GGA-PBE gives InGa₂Al₅N₈ (space group P-42m) (under biaxial strain of -0.5% in the (001) plane) a lattice constant a of 4.498 Å, a lattice constant c of 9.062 Å, a density of 4.540 g/cm³, a mean distance to the nearest neighbour of 1.930 Å, a shortest distance from Al to its first shell of neighbours of 1.902 Å and a longest distance from Al to its first shell of neighbours of 1.915 Å.